cubic metallic rhodium (#225), Ti_Rh + O_i defect complex, separated by 3.19 Å, 2 host atoms adjacent to both, 4 Rh around O, 108-site supercell / DFT (r2SCAN) (remark: not checked against measurements; the interaction reaches far, so further shells and periodic images may matter) / binding energy of the complex (positive if association is favoured): -0.058 eV
cubic molybdenum (#229), B_i-H_i defect pair, 108-site cell, pair separation 2.41 Å, 2 common host neighbours, B with 6 and H with 4 Mo neighbours / RPBE on rescaled r²SCAN geometries (remark: not checked against measurements) / binding energy of the complex (positive if association is favoured): 0.050 eV
cubic copper (#225), pair of substitutional Ni and F atoms on the Cu sublattice, separated by 4.33 Å in a supercell with 108 lattice sites, nominal site-to-site distance 4.37 Å, 1 host atom adjacent to both / RPBE on rescaled r²SCAN geometries (remark: the same calculation in r2SCAN missed its lab check on indium's pairs in Cu and Ag) / binding energy of the complex (positive if association is favoured): -0.005 eV
orthorhombic nickel monosilicide (#62), Ge–C complex, with Ge substituting for Si and C sitting off-center in the Ni vacancy,, MnP-type structure, 96-site supercell, pair separation 2.01 Å, ideal site separation 2.26 Å, 1 shared host neighbour(s), C coordinated by 3 Si and 1 Ni / DFT (r2SCAN) (remark: not checked against measurements; may include binding to the vacancy beside C) / binding energy of the complex (positive if association is favoured): -0.039 eV
one Na atom on free-standing pristine monolayer 1H-WSe2, at 2% biaxial tension / rev-vdW-DF2 on r²SCAN+rVV10 geometries (remark: the same calculation in r2SCAN+rVV10 missed its lab check) / binding energy at the most stable site, relative to the free atom (positive = bound): 0.78 eV / transition-state energy for penetration relative to the free atom: 4.24 eV
tetragonal copper dialuminide (#140), Ti_Al + N_i defect complex, θ-phase, 96 lattice sites per supercell, pair distance 1.92 Å, sharing 1 host neighbour, N sitting next to 3 Al atoms / DFT (r2SCAN) (remark: not checked against measurements; may not be converged with the k-mesh) / binding energy of the complex (positive if association is favoured): -0.001 eV
hexagonal ruthenium metal (#194), Ti_Ru + B_i defect complex, supercell, N_sites = 96 / RPBE on rescaled r²SCAN geometries (remark: not checked against measurements) / maximum binding energy among the configurations examined (attraction positive): 0.133 eV
one N atom on free-standing monolayer h-BN with a single B vacancy whose 3 rim atoms are replaced by O / RPBE-D3(0) on r²SCAN+rVV10 geometries (remark: barely checked against measurements; a lower state that displaces an atom of the sheet isn't counted) / binding energy at the most stable site (relative to the free atom, positive if bound): 0.77 eV
one H atom interacting with a free-standing 1H-WSe2 monolayer containing one V_Se on its top face / rev-vdW-DF2 on r²SCAN+rVV10 geometries (remark: barely checked against measurements) / binding energy at the most stable site (relative to the free atom, positive if bound): 2.58 eV / energy relative to ½ H2, at its deepest site: -0.16 eV
Re adatom on freestanding h-BN (monolayer) with a four-atom pore, made by removing one N and its three neighbours, with each of the 6 rim atoms capped by a single H / rev-vdW-DF2 on r²SCAN+rVV10 geometries (remark: the same calculation in r2SCAN+rVV10 missed its lab check; a lower state that displaces an atom of the sheet isn't counted) / binding energy at the most stable site, relative to the free atom (positive = bound): 0.26 eV / energy relative to an adatom on the pristine sheet at its deepest site: -0.07 eV
one Mn atom on free-standing pristine monolayer 1H-WSe2, at 6% biaxial tension / rev-vdW-DF2 on r²SCAN+rVV10 geometries (remark: the same calculation in r2SCAN+rVV10 missed its lab check) / binding energy at the most stable site, relative to the free atom (positive = bound): 2.37 eV / transition-state energy for penetration relative to the free atom: -0.68 eV
one Sn atom on free-standing pristine monolayer 1T-PtS2 / rev-vdW-DF2 on r²SCAN+rVV10 geometries (remark: the same calculation in r2SCAN+rVV10 missed its lab check; may not be converged; at its deepest site the atom has taken the place of one Pt, which it pushed off) / binding energy at the most stable site, relative to the free atom (positive = bound): 2.08 eV
one H atom on free-standing monolayer 1H-MoS2 with two S vacancies, one in each face and as close as they can be / rev-vdW-DF2 on r²SCAN+rVV10 geometries (remark: barely checked against measurements) / binding energy at the most stable site (relative to the free atom, positive if bound): 2.75 eV / energy relative to ½ H2, at its deepest site: -0.33 eV / deepest-site energy referenced to an adatom on the defect-free sheet: -1.97 eV